| Formula | Symmetry | Theory | Formation energy [eV/atom] |
|---|---|---|---|
| hexagonal Rh5 Y1 | P6/mmm, no. 191 | PBEsol | -0.26 |